Relaxed structures from a DFT study of these cases:
- Mo(CO)6 adsorbed on Si0.5Ge0.5(100), with OH on each dimer's Si and H on its Ge, on alternate sides of the row
- the reaction Mo(CO)6 → Mo(CO)5* + CO on Si0.5Ge0.5(100), with OH on each dimer's Si and H on its Ge, on alternate sides of the row

They can include metastable forms and reference structures, such as a clean host or a free molecule. Learned potentials proposed many of the starting structures, and made any amorphous part.

A slab (C6Ge28H24MoO10Si28), relaxed in r2SCAN+rVV10 with the first 32 atoms held:
97
Lattice="11.0667 0 0 0 11.0667 0 0 0 32.5" pbc="T T F"
H 3.598 0.842 6.015
H 9.121 0.841 6.006
H 4.704 1.916 6.021
H 10.257 1.954 6.036
H 0.807 3.582 6.037
H 6.372 3.599 6.017
H 1.93 4.685 6.029
H 7.483 4.721 6.046
H 9.133 6.326 6.044
H 3.584 6.371 6
H 4.724 7.488 6.036
H 10.237 7.505 6.044
H 0.831 9.102 6.049
H 6.342 9.119 6.042
H 1.928 10.234 6.017
H 7.467 10.225 6.018
Ge 2.767 0 6.959
Ge 8.3 0 6.959
Si 0 2.767 6.959
Ge 5.533 2.767 6.959
Ge 2.767 5.533 6.959
Si 8.3 5.533 6.959
Si 0 8.3 6.959
Si 5.533 8.3 6.959
Si 1.383 1.383 8.343
Ge 6.917 1.383 8.343
Si 4.15 4.15 8.343
Ge 9.683 4.15 8.343
Si 1.383 6.917 8.343
Si 6.917 6.917 8.343
Ge 4.15 9.683 8.343
Ge 9.683 9.683 8.343
Si 2.725 2.81 9.676
Si 0.05 5.517 9.703
Ge 5.534 5.53 9.722
Ge 2.754 8.274 9.741
Si 8.256 8.306 9.688
Si 5.545 11.053 9.716
Ge 0.002 0.039 9.761
Ge 8.334 2.737 9.784
Ge 4.116 1.391 10.995
Ge 9.665 6.907 10.986
Si 1.372 4.138 11.133
Si 6.936 4.156 11.059
Si 1.397 9.691 11.061
Si 9.717 1.394 11.221
Ge 4.158 6.912 11.22
Ge 6.902 9.671 11.165
Si 8.284 5.539 12.349
Ge 5.541 2.779 12.383
Ge 11.051 8.32 12.38
Si 2.77 11.049 12.359
Si 0.039 2.767 12.558
Ge 2.727 5.497 12.632
Si 5.531 8.304 12.628
Ge 8.34 11.06 12.629
Si 1.445 1.29 13.801
Ge 9.647 4.235 13.834
Si 6.988 6.844 13.821
Si 4.078 9.757 13.841
Ge 6.834 1.42 13.942
Si 9.768 9.616 13.915
Ge 4.234 4.092 13.969
Ge 1.29 6.994 13.957
Si 5 0.425 15.12
Ge 3.266 2.159 15.103
Ge 7.791 3.318 15.14
Si 6.094 5.089 15.128
Si 10.523 6.039 15.147
Ge 8.791 7.78 15.11
Ge 2.246 8.907 15.139
Si 0.475 10.625 15.088
O 2.779 5.637 16.39
H 2.82 2.476 16.542
H 8.349 8.13 16.544
O 11.027 0.006 16.595
H 8.209 3.003 16.592
H 2.652 8.574 16.584
O 5.338 10.945 16.646
O 5.773 5.548 16.699
O 10.912 5.586 16.703
H 6.091 6.421 16.95
H 0.481 0.643 17.094
H 10.206 5.144 17.185
H 5.649 0.537 17.275
C 2.845 5.223 17.449
O 5.33 2.55 18.293
O 0.842 2.269 18.625
C 4.503 3.238 18.685
C 1.622 3.059 18.908
Mo 3.022 4.482 19.352
C 4.458 5.92 19.675
O 5.269 6.714 19.798
C 1.52 5.76 19.954
O 0.678 6.463 20.265
C 3.227 3.763 21.269
O 3.342 3.362 22.331

A slab (C6Ge28H24MoO10Si28), relaxed in r2SCAN+rVV10 with the first 32 atoms held:
97
Lattice="11.0667 0 0 0 11.0667 0 0 0 32.5" pbc="T T F"
H 3.598 0.842 6.015
H 9.121 0.841 6.006
H 4.704 1.916 6.021
H 10.257 1.954 6.036
H 0.807 3.582 6.037
H 6.372 3.599 6.017
H 1.93 4.685 6.029
H 7.483 4.721 6.046
H 9.133 6.326 6.044
H 3.584 6.371 6
H 4.724 7.488 6.036
H 10.237 7.505 6.044
H 0.831 9.102 6.049
H 6.342 9.119 6.042
H 1.928 10.234 6.017
H 7.467 10.225 6.018
Ge 2.767 0 6.959
Ge 8.3 0 6.959
Si 0 2.767 6.959
Ge 5.533 2.767 6.959
Ge 2.767 5.533 6.959
Si 8.3 5.533 6.959
Si 0 8.3 6.959
Si 5.533 8.3 6.959
Si 1.383 1.383 8.343
Ge 6.917 1.383 8.343
Si 4.15 4.15 8.343
Ge 9.683 4.15 8.343
Si 1.383 6.917 8.343
Si 6.917 6.917 8.343
Ge 4.15 9.683 8.343
Ge 9.683 9.683 8.343
Si 2.723 2.808 9.671
Si 0.046 5.517 9.703
Ge 5.538 5.533 9.721
Ge 2.756 8.277 9.744
Si 8.254 8.304 9.686
Si 5.546 11.048 9.716
Ge 0.005 0.039 9.762
Ge 8.333 2.738 9.786
Ge 4.112 1.387 10.987
Ge 9.655 6.902 10.989
Si 1.369 4.132 11.126
Si 6.938 4.163 11.061
Si 1.404 9.697 11.068
Si 9.718 1.393 11.222
Ge 4.174 6.925 11.221
Ge 6.898 9.659 11.166
Ge 5.525 2.788 12.364
Si 8.276 5.542 12.37
Ge 11.043 8.325 12.368
Si 2.775 11.059 12.374
Si 0.04 2.764 12.561
Ge 2.737 5.496 12.6
Ge 8.337 11.048 12.617
Si 5.545 8.301 12.658
Si 1.442 1.296 13.817
Ge 9.655 4.232 13.84
Ge 6.827 1.425 13.902
Si 6.988 6.828 13.874
Ge 1.289 6.974 13.913
Si 9.756 9.605 13.917
Si 4.094 9.777 13.864
Ge 4.217 4.093 13.957
Si 5 0.485 15.124
Ge 3.242 2.19 15.133
Ge 7.802 3.294 15.121
Si 6.079 5.033 15.141
Si 10.552 6.02 15.148
Ge 8.817 7.759 15.131
Ge 2.229 8.895 15.082
Si 0.468 10.61 15.075
O 5.519 8.261 16.283
H 2.58 8.539 16.537
H 2.825 2.523 16.578
H 8.178 2.953 16.579
H 8.418 8.126 16.57
O 11.063 11.013 16.612
O 5.414 0.078 16.689
O 5.679 5.356 16.728
O 10.893 5.469 16.667
H 6.121 0.605 17.073
H 0.67 0.318 17.189
H 0.531 5.89 17.168
H 6.343 5.113 17.379
C 5.153 8.298 17.361
O 2.177 6.345 18.5
O 2.6 10.807 18.523
C 3.017 7.059 18.813
C 3.281 9.938 18.819
Mo 4.512 8.364 19.306
C 5.759 6.781 19.673
C 6.012 9.727 19.663
O 6.454 5.883 19.811
O 6.83 10.51 19.806
C 3.898 8.42 21.27
O 3.566 8.447 22.362

A slab (C6Ge28H24MoO10Si28), relaxed in r2SCAN+rVV10 with the first 32 atoms held:
97
Lattice="11.0667 0 0 0 11.0667 0 0 0 32.5" pbc="T T F"
H 3.598 0.842 6.015
H 9.121 0.841 6.006
H 4.704 1.916 6.021
H 10.257 1.954 6.036
H 0.807 3.582 6.037
H 6.372 3.599 6.017
H 1.93 4.685 6.029
H 7.483 4.721 6.046
H 9.133 6.326 6.044
H 3.584 6.371 6
H 4.724 7.488 6.036
H 10.237 7.505 6.044
H 0.831 9.102 6.049
H 6.342 9.119 6.042
H 1.928 10.234 6.017
H 7.467 10.225 6.018
Ge 2.767 0 6.959
Ge 8.3 0 6.959
Si 0 2.767 6.959
Ge 5.533 2.767 6.959
Ge 2.767 5.533 6.959
Si 8.3 5.533 6.959
Si 0 8.3 6.959
Si 5.533 8.3 6.959
Si 1.383 1.383 8.343
Ge 6.917 1.383 8.343
Si 4.15 4.15 8.343
Ge 9.683 4.15 8.343
Si 1.383 6.917 8.343
Si 6.917 6.917 8.343
Ge 4.15 9.683 8.343
Ge 9.683 9.683 8.343
Si 2.721 2.807 9.672
Si 0.047 5.514 9.704
Ge 5.541 5.527 9.722
Ge 2.755 8.276 9.742
Si 8.256 8.305 9.684
Si 5.545 11.051 9.715
Ge 0.002 0.045 9.761
Ge 8.336 2.739 9.789
Ge 4.108 1.386 10.988
Ge 9.659 6.905 10.986
Si 1.359 4.12 11.132
Si 6.94 4.159 11.069
Si 1.4 9.702 11.059
Si 9.726 1.402 11.23
Ge 4.166 6.913 11.214
Ge 6.908 9.671 11.161
Ge 5.525 2.777 12.369
Si 8.284 5.548 12.369
Ge 11.044 8.335 12.363
Si 2.764 11.057 12.371
Si 0.043 2.76 12.596
Ge 2.728 5.479 12.597
Si 5.543 8.305 12.623
Ge 8.348 11.063 12.623
Si 6.976 6.847 13.841
Si 4.099 9.764 13.826
Si 1.455 1.278 13.854
Ge 6.829 1.423 13.918
Ge 9.646 4.247 13.87
Ge 1.289 6.974 13.898
Si 9.768 9.617 13.921
Ge 4.204 4.074 13.955
Si 5.024 0.421 15.124
Ge 7.745 3.341 15.11
Si 6.027 5.092 15.115
Si 10.533 6.079 15.148
Ge 8.781 7.791 15.116
Ge 2.286 8.851 15.091
Si 0.515 10.551 15.101
Ge 3.282 2.152 15.153
O 0.021 2.761 16.293
H 2.658 8.508 16.549
H 2.883 2.491 16.6
H 8.114 2.987 16.561
H 8.368 8.152 16.553
O 5.393 10.914 16.631
O 5.557 5.495 16.651
O 10.925 5.698 16.722
O 0.101 10.874 16.684
H 0.694 6.056 17.038
H 6.059 0.308 17.149
H 6.24 5.824 17.244
H 0.792 10.714 17.334
C 10.698 2.787 17.364
O 7.705 0.834 18.509
O 8.126 5.278 18.52
C 8.549 1.542 18.822
C 8.812 4.413 18.818
Mo 10.052 2.848 19.305
C 0.482 4.218 19.629
C 0.243 1.269 19.658
O 1.307 5 19.735
O 0.947 0.377 19.783
C 9.472 2.906 21.281
O 9.168 2.934 22.381

A slab (C6Ge28H24MoO10Si28), relaxed in r2SCAN+rVV10 with the first 32 atoms held:
97
Lattice="11.0667 0 0 0 11.0667 0 0 0 32.5" pbc="T T F"
H 3.598 0.842 6.015
H 9.121 0.841 6.006
H 4.704 1.916 6.021
H 10.257 1.954 6.036
H 0.807 3.582 6.037
H 6.372 3.599 6.017
H 1.93 4.685 6.029
H 7.483 4.721 6.046
H 9.133 6.326 6.044
H 3.584 6.371 6
H 4.724 7.488 6.036
H 10.237 7.505 6.044
H 0.831 9.102 6.049
H 6.342 9.119 6.042
H 1.928 10.234 6.017
H 7.467 10.225 6.018
Ge 2.767 0 6.959
Ge 8.3 0 6.959
Si 0 2.767 6.959
Ge 5.533 2.767 6.959
Ge 2.767 5.533 6.959
Si 8.3 5.533 6.959
Si 0 8.3 6.959
Si 5.533 8.3 6.959
Si 1.383 1.383 8.343
Ge 6.917 1.383 8.343
Si 4.15 4.15 8.343
Ge 9.683 4.15 8.343
Si 1.383 6.917 8.343
Si 6.917 6.917 8.343
Ge 4.15 9.683 8.343
Ge 9.683 9.683 8.343
Si 2.722 2.81 9.673
Si 0.046 5.519 9.705
Ge 5.539 5.526 9.721
Ge 2.755 8.274 9.74
Si 8.259 8.306 9.69
Si 5.55 11.051 9.714
Ge 11.064 0.041 9.761
Ge 8.333 2.736 9.786
Ge 4.119 1.392 10.983
Ge 9.663 6.908 10.998
Si 1.363 4.131 11.13
Si 6.934 4.152 11.065
Si 1.396 9.694 11.055
Si 9.711 1.391 11.229
Ge 4.166 6.913 11.212
Ge 6.914 9.678 11.167
Si 2.771 11.055 12.343
Ge 5.531 2.772 12.383
Si 8.283 5.533 12.36
Ge 11.057 8.33 12.386
Si 0.029 2.764 12.567
Ge 2.73 5.49 12.607
Si 5.544 8.306 12.616
Ge 8.338 0.001 12.655
Si 1.456 1.293 13.796
Si 6.979 6.84 13.824
Si 4.093 9.768 13.809
Ge 9.631 4.22 13.858
Ge 1.296 6.968 13.936
Si 9.782 9.623 13.94
Ge 6.827 1.444 13.963
Ge 4.215 4.087 13.955
Si 4.991 0.435 15.12
Ge 3.253 2.17 15.131
Si 6.033 5.11 15.131
Si 10.533 6.016 15.142
Ge 8.807 7.758 15.085
Ge 2.281 8.874 15.1
Si 0.535 10.606 15.085
Ge 7.756 3.351 15.175
O 8.323 0.103 16.361
H 8.364 8.092 16.521
H 2.804 2.488 16.572
H 8.17 3.021 16.619
O 5.524 5.559 16.638
H 2.698 8.562 16.554
O 0.196 0.006 16.651
O 10.85 5.485 16.676
O 5.389 11.011 16.664
H 0.689 0.771 16.965
H 6.036 6.208 17.13
H 4.73 10.45 17.086
H 0.072 6.15 17.309
C 8.386 10.78 17.43
O 10.86 8.12 18.332
O 6.381 7.857 18.625
C 10.034 8.818 18.708
C 7.156 8.652 18.911
Mo 8.554 10.075 19.346
C 9.992 0.452 19.644
O 10.81 1.24 19.751
C 7.052 0.3 19.926
O 6.213 1.01 20.227
C 8.752 9.383 21.274
O 8.865 9.002 22.344

A slab (C6Ge28H24MoO10Si28), relaxed in r2SCAN+rVV10 with the first 32 atoms held:
97
Lattice="11.0667 0 0 0 11.0667 0 0 0 32.5" pbc="T T F"
H 3.598 0.842 6.015
H 9.121 0.841 6.006
H 4.704 1.916 6.021
H 10.257 1.954 6.036
H 0.807 3.582 6.037
H 6.372 3.599 6.017
H 1.93 4.685 6.029
H 7.483 4.721 6.046
H 9.133 6.326 6.044
H 3.584 6.371 6
H 4.724 7.488 6.036
H 10.237 7.505 6.044
H 0.831 9.102 6.049
H 6.342 9.119 6.042
H 1.928 10.234 6.017
H 7.467 10.225 6.018
Ge 2.767 0 6.959
Ge 8.3 0 6.959
Si 0 2.767 6.959
Ge 5.533 2.767 6.959
Ge 2.767 5.533 6.959
Si 8.3 5.533 6.959
Si 0 8.3 6.959
Si 5.533 8.3 6.959
Si 1.383 1.383 8.343
Ge 6.917 1.383 8.343
Si 4.15 4.15 8.343
Ge 9.683 4.15 8.343
Si 1.383 6.917 8.343
Si 6.917 6.917 8.343
Ge 4.15 9.683 8.343
Ge 9.683 9.683 8.343
Si 2.722 2.809 9.673
Si 0.043 5.518 9.704
Ge 5.536 5.534 9.723
Ge 2.758 8.277 9.741
Si 8.256 8.302 9.689
Si 5.546 11.046 9.714
Ge 0.005 0.04 9.762
Ge 8.334 2.74 9.784
Ge 4.111 1.382 10.983
Ge 9.657 6.902 10.998
Si 1.364 4.135 11.127
Si 6.941 4.166 11.061
Si 1.407 9.698 11.064
Si 9.719 1.398 11.219
Ge 4.168 6.924 11.222
Ge 6.895 9.656 11.167
Ge 5.534 2.776 12.351
Si 8.277 5.541 12.381
Ge 11.062 8.319 12.369
Si 2.776 11.056 12.374
Si 0.036 2.771 12.566
Ge 2.725 5.501 12.605
Ge 8.339 11.052 12.607
Si 5.532 8.303 12.66
Si 1.441 1.296 13.813
Ge 6.836 1.425 13.898
Ge 4.218 4.082 13.926
Ge 9.659 4.241 13.859
Si 6.977 6.832 13.877
Ge 1.299 6.987 13.944
Si 9.768 9.613 13.892
Si 4.083 9.775 13.872
Si 5.014 0.476 15.118
Ge 3.254 2.181 15.118
Ge 7.794 3.299 15.125
Si 6.063 5.033 15.126
Ge 8.808 7.788 15.105
Ge 2.238 8.904 15.134
Si 0.467 10.613 15.074
Si 10.544 6.057 15.163
O 5.427 8.248 16.245
H 8.415 8.205 16.532
H 2.844 2.526 16.566
H 8.168 2.949 16.581
H 2.6 8.571 16.592
O 11.018 11.047 16.591
O 5.439 0.085 16.682
O 5.694 5.421 16.705
O 10.992 5.666 16.705
H 6.197 0.567 17.027
H 0.56 0.493 17.129
H 5.105 4.807 17.155
H 10.298 5.637 17.371
C 5.697 8.234 17.352
O 8.603 6.243 18.702
O 7.939 10.822 18.744
C 7.745 6.962 18.941
C 7.34 9.878 18.985
Mo 6.181 8.222 19.34
O 4.321 5.645 19.641
C 4.98 6.575 19.565
C 4.575 9.469 19.668
O 3.683 10.163 19.823
C 6.656 8.24 21.342
O 6.917 8.255 22.453

A slab (C6Ge28H24MoO10Si28), relaxed in r2SCAN+rVV10 with the first 32 atoms held:
97
Lattice="11.0667 0 0 0 11.0667 0 0 0 32.5" pbc="T T F"
H 3.598 0.842 6.015
H 9.121 0.841 6.006
H 4.704 1.916 6.021
H 10.257 1.954 6.036
H 0.807 3.582 6.037
H 6.372 3.599 6.017
H 1.93 4.685 6.029
H 7.483 4.721 6.046
H 9.133 6.326 6.044
H 3.584 6.371 6
H 4.724 7.488 6.036
H 10.237 7.505 6.044
H 0.831 9.102 6.049
H 6.342 9.119 6.042
H 1.928 10.234 6.017
H 7.467 10.225 6.018
Ge 2.767 0 6.959
Ge 8.3 0 6.959
Si 0 2.767 6.959
Ge 5.533 2.767 6.959
Ge 2.767 5.533 6.959
Si 8.3 5.533 6.959
Si 0 8.3 6.959
Si 5.533 8.3 6.959
Si 1.383 1.383 8.343
Ge 6.917 1.383 8.343
Si 4.15 4.15 8.343
Ge 9.683 4.15 8.343
Si 1.383 6.917 8.343
Si 6.917 6.917 8.343
Ge 4.15 9.683 8.343
Ge 9.683 9.683 8.343
Si 2.721 2.808 9.673
Si 0.045 5.519 9.704
Ge 5.538 5.53 9.72
Ge 2.755 8.275 9.739
Si 8.257 8.306 9.69
Si 5.549 11.05 9.714
Ge 0.001 0.041 9.763
Ge 8.333 2.736 9.785
Ge 4.116 1.387 10.984
Ge 9.662 6.906 10.996
Si 1.363 4.13 11.128
Si 6.935 4.155 11.06
Si 1.401 9.695 11.059
Si 9.71 1.39 11.226
Ge 4.167 6.919 11.214
Ge 6.912 9.677 11.169
Ge 5.531 2.774 12.371
Si 8.282 5.531 12.361
Ge 11.056 8.329 12.38
Si 2.78 11.049 12.358
Si 0.029 2.761 12.564
Ge 2.726 5.496 12.6
Si 5.543 8.31 12.627
Ge 8.335 0.002 12.651
Si 1.448 1.285 13.797
Si 6.979 6.838 13.828
Si 4.094 9.761 13.844
Ge 4.216 4.095 13.939
Ge 9.632 4.216 13.856
Ge 1.295 6.973 13.93
Si 9.779 9.62 13.932
Ge 6.815 1.44 13.95
Si 4.968 0.457 15.132
Ge 3.24 2.191 15.114
Si 6.034 5.102 15.127
Si 10.538 6.013 15.135
Ge 8.813 7.752 15.081
Ge 2.275 8.864 15.118
Si 0.527 10.597 15.086
Ge 7.754 3.342 15.162
O 8.29 0.045 16.327
H 8.378 8.086 16.52
H 2.81 2.505 16.564
H 8.159 3.005 16.609
O 5.523 5.524 16.641
H 2.668 8.53 16.567
O 0.155 11.064 16.645
O 10.861 5.486 16.671
O 5.264 11.031 16.698
H 0.723 0.683 17.011
H 5.997 6.208 17.124
H 0.108 6.149 17.293
H 5.15 0.639 17.373
C 8.355 10.726 17.397
O 10.849 8.128 18.392
O 6.41 7.741 18.629
C 10.01 8.819 18.75
C 7.145 8.576 18.898
Mo 8.484 10.062 19.329
C 9.876 0.478 19.648
C 6.915 0.247 19.751
O 10.668 1.289 19.773
O 6.017 0.938 19.905
C 8.619 9.437 21.288
O 8.694 9.095 22.374

A slab (Ge28H24O4Si28), relaxed in r2SCAN+rVV10 with the first 32 atoms held:
84
Lattice="11.0667 0 0 0 11.0667 0 0 0 32.5" pbc="T T F"
H 3.598 0.842 6.015
H 9.121 0.841 6.006
H 4.704 1.916 6.021
H 10.257 1.954 6.036
H 0.807 3.582 6.037
H 6.372 3.599 6.017
H 1.93 4.685 6.029
H 7.483 4.721 6.046
H 9.133 6.326 6.044
H 3.584 6.371 6
H 4.724 7.488 6.036
H 10.237 7.505 6.044
H 0.831 9.102 6.049
H 6.342 9.119 6.042
H 1.928 10.234 6.017
H 7.467 10.225 6.018
Ge 2.767 0 6.959
Ge 8.3 0 6.959
Si 0 2.767 6.959
Ge 5.533 2.767 6.959
Ge 2.767 5.533 6.959
Si 8.3 5.533 6.959
Si 0 8.3 6.959
Si 5.533 8.3 6.959
Si 1.383 1.383 8.343
Ge 6.917 1.383 8.343
Si 4.15 4.15 8.343
Ge 9.683 4.15 8.343
Si 1.383 6.917 8.343
Si 6.917 6.917 8.343
Ge 4.15 9.683 8.343
Ge 9.683 9.683 8.343
Si 2.723 2.809 9.674
Si 0.047 5.517 9.703
Ge 5.537 5.529 9.721
Ge 2.755 8.275 9.741
Si 8.257 8.305 9.688
Si 5.547 11.051 9.715
Ge 0.001 0.041 9.76
Ge 8.334 2.738 9.787
Ge 4.116 1.389 10.989
Ge 9.663 6.905 10.991
Si 1.365 4.131 11.131
Si 6.936 4.159 11.064
Si 1.398 9.696 11.06
Si 9.718 1.395 11.224
Ge 4.164 6.914 11.217
Ge 6.905 9.67 11.166
Ge 5.532 2.78 12.379
Si 8.279 5.543 12.361
Ge 11.053 8.325 12.376
Si 2.77 11.055 12.358
Si 0.036 2.764 12.57
Ge 2.729 5.489 12.612
Si 5.539 8.303 12.629
Ge 8.343 11.06 12.631
Si 1.452 1.29 13.814
Ge 9.645 4.239 13.848
Si 6.984 6.844 13.842
Si 4.084 9.761 13.831
Ge 6.831 1.427 13.935
Ge 1.298 6.982 13.935
Si 9.767 9.61 13.921
Ge 4.219 4.09 13.964
Si 5 0.43 15.114
Ge 3.262 2.168 15.134
Ge 7.783 3.322 15.147
Si 6.076 5.077 15.133
Si 10.54 6.049 15.144
Ge 8.793 7.777 15.121
Ge 2.262 8.886 15.121
Si 0.489 10.604 15.08
H 2.829 2.491 16.579
H 8.185 2.992 16.599
H 8.369 8.141 16.553
H 2.668 8.542 16.566
O 5.359 10.927 16.631
O 0.007 11.047 16.606
O 5.799 5.455 16.725
O 11.014 5.634 16.676
H 5.239 6.216 16.905
H 0.656 0.447 17.14
H 5.861 0.443 17.207
H 10.341 5.262 17.252

A slab (Ge28H24O4Si28), relaxed in r2SCAN+rVV10 with the first 32 atoms held:
84
Lattice="11.0667 0 0 0 11.0667 0 0 0 32.5" pbc="T T F"
H 3.598 0.842 6.015
H 9.121 0.841 6.006
H 4.704 1.916 6.021
H 10.257 1.954 6.036
H 0.807 3.582 6.037
H 6.372 3.599 6.017
H 1.93 4.685 6.029
H 7.483 4.721 6.046
H 9.133 6.326 6.044
H 3.584 6.371 6
H 4.724 7.488 6.036
H 10.237 7.505 6.044
H 0.831 9.102 6.049
H 6.342 9.119 6.042
H 1.928 10.234 6.017
H 7.467 10.225 6.018
Ge 2.767 0 6.959
Ge 8.3 0 6.959
Si 0 2.767 6.959
Ge 5.533 2.767 6.959
Ge 2.767 5.533 6.959
Si 8.3 5.533 6.959
Si 0 8.3 6.959
Si 5.533 8.3 6.959
Si 1.383 1.383 8.343
Ge 6.917 1.383 8.343
Si 4.15 4.15 8.343
Ge 9.683 4.15 8.343
Si 1.383 6.917 8.343
Si 6.917 6.917 8.343
Ge 4.15 9.683 8.343
Ge 9.683 9.683 8.343
Si 2.722 2.808 9.674
Si 0.047 5.516 9.703
Ge 5.538 5.529 9.721
Ge 2.755 8.275 9.741
Si 8.257 8.305 9.688
Si 5.546 11.051 9.714
Ge 0.001 0.042 9.761
Ge 8.334 2.738 9.787
Ge 4.115 1.388 10.989
Ge 9.662 6.903 10.99
Si 1.363 4.13 11.131
Si 6.938 4.159 11.065
Si 1.398 9.697 11.06
Si 9.719 1.396 11.226
Ge 4.165 6.915 11.216
Ge 6.905 9.672 11.164
Ge 5.532 2.777 12.374
Si 8.287 5.537 12.365
Ge 11.051 8.325 12.373
Si 2.77 11.054 12.361
Si 0.035 2.766 12.575
Ge 2.725 5.493 12.607
Si 5.54 8.306 12.629
Ge 8.34 11.063 12.63
Si 1.447 1.285 13.817
Si 6.982 6.841 13.834
Si 4.085 9.761 13.835
Ge 6.834 1.436 13.936
Ge 9.648 4.237 13.866
Ge 1.292 6.981 13.932
Si 9.766 9.613 13.918
Ge 4.211 4.083 13.952
Si 5.008 0.431 15.113
Ge 3.261 2.163 15.131
Si 6.041 5.091 15.119
Ge 8.784 7.784 15.119
Ge 2.266 8.878 15.12
Si 0.493 10.59 15.083
Ge 7.769 3.337 15.154
Si 10.521 6.067 15.156
H 2.829 2.497 16.576
H 8.163 2.991 16.603
O 5.557 5.534 16.643
H 8.359 8.142 16.553
H 2.663 8.538 16.566
O 5.373 10.942 16.634
O 0.012 11.011 16.615
O 10.811 5.732 16.752
H 0.531 5.219 16.957
H 6.127 6.145 17.118
H 0.689 0.303 17.195
H 5.929 0.44 17.178

A slab (C5Ge28H24MoO9Si28), relaxed in r2SCAN+rVV10 with the first 32 atoms held:
95
Lattice="11.0667 0 0 0 11.0667 0 0 0 32.5" pbc="T T F"
H 3.598 0.842 6.015
H 9.121 0.841 6.006
H 4.704 1.916 6.021
H 10.257 1.954 6.036
H 0.807 3.582 6.037
H 6.372 3.599 6.017
H 1.93 4.685 6.029
H 7.483 4.721 6.046
H 9.133 6.326 6.044
H 3.584 6.371 6
H 4.724 7.488 6.036
H 10.237 7.505 6.044
H 0.831 9.102 6.049
H 6.342 9.119 6.042
H 1.928 10.234 6.017
H 7.467 10.225 6.018
Ge 2.767 0 6.959
Ge 8.3 0 6.959
Si 0 2.767 6.959
Ge 5.533 2.767 6.959
Ge 2.767 5.533 6.959
Si 8.3 5.533 6.959
Si 0 8.3 6.959
Si 5.533 8.3 6.959
Si 1.383 1.383 8.343
Ge 6.917 1.383 8.343
Si 4.15 4.15 8.343
Ge 9.683 4.15 8.343
Si 1.383 6.917 8.343
Si 6.917 6.917 8.343
Ge 4.15 9.683 8.343
Ge 9.683 9.683 8.343
Si 2.724 2.81 9.679
Si 0.057 5.513 9.699
Ge 5.536 5.525 9.721
Ge 2.75 8.274 9.74
Si 8.258 8.307 9.687
Si 5.544 11.061 9.716
Ge 11.065 0.041 9.761
Ge 8.332 2.735 9.786
Ge 4.118 1.4 11.004
Ge 9.68 6.909 10.975
Si 1.367 4.129 11.14
Si 6.931 4.149 11.065
Si 1.394 9.694 11.059
Si 9.72 1.399 11.227
Ge 4.151 6.902 11.212
Ge 6.908 9.683 11.158
Si 8.313 5.524 12.324
Ge 5.534 2.786 12.415
Ge 11.054 8.321 12.384
Si 2.765 11.052 12.353
Ge 8.337 0.009 12.635
Si 0.039 2.764 12.58
Ge 2.717 5.492 12.636
Si 5.526 8.309 12.591
Si 7.001 6.851 13.741
Si 1.454 1.28 13.82
Si 4.077 9.748 13.811
Ge 9.65 4.243 13.859
Si 9.765 9.623 13.913
Ge 6.833 1.428 13.972
Ge 4.197 4.086 14.015
Ge 1.278 6.977 13.966
Si 5.01 0.379 15.123
Si 6.099 5.12 15.052
Ge 8.759 7.793 15.084
Ge 2.269 8.88 15.129
Si 0.491 10.595 15.092
Ge 3.273 2.122 15.158
Ge 7.788 3.336 15.169
Si 10.485 6.072 15.176
H 8.273 8.133 16.507
H 2.823 2.402 16.603
H 8.186 3.048 16.625
O 5.829 5.852 16.569
H 6.244 6.721 16.627
H 2.69 8.543 16.57
O 5.34 10.793 16.6
O 11.053 11.028 16.607
O 10.665 5.753 16.774
H 0.405 5.335 17.097
H 0.625 0.378 17.192
H 5.588 0.336 17.305
O 2.099 4.783 17.785
C 3.216 4.925 18.037
O 5.691 2.052 18.28
C 5.501 3.188 18.325
Mo 5.127 5.148 18.636
C 4.694 7.097 19.159
C 7.054 5.349 19.367
O 4.411 8.143 19.521
O 8.092 5.428 19.833
C 4.54 4.618 20.432
O 4.192 4.299 21.481
